Computed values

When SiHMe3 adsorbed on bare Pd(111) (coverage 0.95 per nm², reacted: split into SiC3H9 (on Pd) and H (on Pd), 1 Si-H bond opened) is calculated with r2SCAN+rVV10 (remark: this method missed its lab check; other products may be lower), the ΔE_ads, reactive, from the gas phase (exothermic < 0) is -2.23 eV.

We ran r2SCAN ΔSCF on an O atom (neighbours Zn at 1.93 Å (which has 4 O), Zn at 1.97 Å (4 O), Zn at 1.98 Å (4 O), In at 2.40 Å (5 O); 3.06 Å from the defect) at an O vacancy (charge 0; the missing O was bonded to 3 In and 1 Zn; nearest metals Zn at 1.7 Å, In at 2.0 Å, In at 2.2 Å, In at 2.8 Å and Zn at 3.0 Å) in amorphous In-Ga-Zn oxide (In:Ga:Zn = 5:1:3) (remark: not checked against measurements; a learned potential made the glass; it may ionize in a larger cell) and found that its core-electron binding energy shift ΔCEBE of O 1s from the O mean in the defect-free film is -0.45 eV.